Formula & Space group & Functional & Bulk modulus B$_0$ [GPa] \\
\hline
ScMn$_2$SiC & Cmcm, No. 63 & r2SCAN & 156 \\